Formula; Space group; System; Method; Ionization potential [eV]
CaMoO4; I41/amd; (110) surface, 5.2 Å film; MS1; 7.75
AlInSe2; C2/c, #15; (001) surface, slab thickness = 22.1 Å; HSEsol; 5.19
Al2BaTe4; P4/nbm, #125; (101) surface, slab thickness = 5.2 Å; HISS; 5.84
Ba2SrAl2As4; C2/m; (010) surface, 8.3 Å film; PBEsol; 3.34
LiNaTe; Pnma, #62; (010) surface, slab thickness = 9.1 Å; HSE06; 5.06
Br3CsIn; P-1, #2; (010) surface, slab thickness = 7.5 Å; r2SCAN; 5.90
S3Sr; Aea2, #41; (100) surface, slab thickness = 13.5 Å; HISS; 5.41
Cl6PtTl2; Fm-3m, #225; (111) surface, slab thickness = 11.2 Å; HSE12s; 7.79
I6InY; -; V_Y^{0} in a sheet, 32-atom host supercell; PBEsol; 6.15
GeLi2RaSe4; I-42m, #121; (100) surface, slab thickness = 7.0 Å; r2SCAN; 5.97
AlGa2In2N5; C2, #5; (100) surface, slab thickness = 7.4 Å; MS1; 4.24
CsI2Li; P4/nmm, #129; (100) surface, slab thickness = 11.0 Å; PBEsol+SOC; 5.58
FrICl2; R-3m; (11-20) surface, 9.5 Å film; r2SCAN; 6.05
BaScTe3; C2/m, #12; (001) surface, slab thickness = 8.1 Å; PBEsol; 4.60
MoReSe6Ta; Cm, #8; 2D sheet, 2 layers thick; BEEF-vdW; 5.33
O12ReSc6; R-3, #148; (10-11) surface, slab thickness = 11.7 Å; r2SCAN; 5.04